Simulation summary

Task: estimate the DFT-r2SCAN result for Sr<sub>3</sub>ZrHf<sub>2</sub>O<sub>9</sub> (P4/mmm, tetragonal) (biaxially strained by -0.75% in the (110) plane).
Answer: energy relative to the unstrained cell 1.835 meV/atom and mean in-plane stress, positive in tension -2.645 GPa